Computed values

| formula | case | theory | remark | d$_{TS}$(Ru–H) of the bond formed in the reaction [Å] | d$_{TS}$(Ru–C) of the bond cleaved in the reaction [Å] | lower bound on the magnitude of the imaginary vibrational frequency at the transition state [cm-1] |
|---|---|---|---|---|---|---|
| non-crystalline SiO$_2$ with 4.1 OH groups per square nanometre and Ru(CO)$_3$(tmm·H) grafted onto O by reaction of Ru(tmm)(CO)$_3$ with a surface O-H group | reaction Ru(CO)3(tmm·H)* + H2 → Ru(CO)2(tmm·H)(H2)* + CO, 1.45 nm² surface unit cell | r2SCAN+rVV10 | one patch of a glass that a learned potential made; the slab has a lower form | 3.18 | 3.47 | 95 |